| crystal | symmetry | method | remark | bulk elastic modulus [GPa] |
|---|---|---|---|---|
| Fe2Pd | Fd-3m, No. 227 | hybrid DFT (HSE06) | doubtful | 150 |